First-principles data

| Formula | Symmetry | Method | Result |
|---|---|---|---|
| Y4HfTi3O14 | R-3m | LAK | calculated minimum direct band gap 3.692 eV |
| Be2Si2P3Sb | C2, monoclinic | HSE06 | calculated energy gap 1.37 eV |